| formula | case | method | remark | log10 of the rate of crossing the barrier in s⁻¹ (from the gas at 1 Torr, per free site, 100 °C) | log10 of the rate of crossing the barrier in s⁻¹ (from the gas at 1 Torr, per free site, 200 °C) | log10 of the rate of crossing the barrier in s⁻¹ (from the gas at 1 Torr, per free site, 300 °C) | log10 of the rate of crossing the barrier in s⁻¹ (from the gas at 1 Torr, per free site, 400 °C) | log10 of the rate constant of crossing the barrier in s⁻¹ (from the adsorbed state, 100 °C) | log10 of the rate constant of crossing the barrier in s⁻¹ (from the adsorbed state, 200 °C) |
|---|---|---|---|---|---|---|---|---|---|
| hydroxylated α-cristobalite SiO₂(101) with 4.9 single silanols per nm² | reaction O-SiHMe(OEt)* + O3 → O-SiMe(OEt)(OOOH)* (oxidant's insertion; following O-H* + SiHMe(OEt)2 → O-SiHMe(OEt)* + EtOH; the grafted Si is bonded to one O of the surface), 1.63 nm² cell | transition-state theory on r²SCAN+rVV10 | not checked against measurements; one determinant describes ozone poorly | 2.3 | 2.2 | 2.2 | 2.2 | 8.8 | 9.4 |